Computed values

Sc2MnRh3 (space group Cmmm) | DFT (r2SCAN) | elastic constant (C11) 247 GPa | elastic constant (C12) 105 GPa | elastic constant (C13) 120 GPa | elastic constant (C22) 246 GPa | elastic constant (C23) 117 GPa | elastic constant (C33) 235 GPa
Ca2LaRuO6 (space group Pc) | r²SCAN shifted to the HSE06 gap | onset of direct absorption at 1 per μm 2.90 eV | computed onset above band gap 0.05 eV | onset of direct absorption at 10 per μm 3.10 eV | direct absorption at 589 nm 0.00 per μm | efficiency of an ideal solar cell 0.5 μm thick by direct absorption 5.5 %
AgAlSiS4 (space group I-4) | DFT (r2SCAN) | computed least direct gap slope with log volume 1.35 eV | hydrostatic bulk modulus 43.8 GPa
SnTcBr6 (space group C2/m) | r²SCAN+rVV10 | nearest neighbours (Tc–Br) 2.52 Å | nearest neighbours (Sn–Br) 2.88 Å